Calculated properties

a single Sb adatom at an A step (with a square microfacet) of Rh(111) | transition-state theory on RPBE with PBEsol's prefactor (remark: the same calculation in r2SCAN+rVV10 missed its lab check on barriers) | rate per path of descending the step by a hop (25 °C) 7900 s⁻¹ | rate per path of descending the step by a hop (100 °C) 380000 s⁻¹ | rate per path of descending the step by a hop (250 °C) 3.2e+07 s⁻¹ | rate per path of descending the step by a hop (400 °C) 3.7e+08 s⁻¹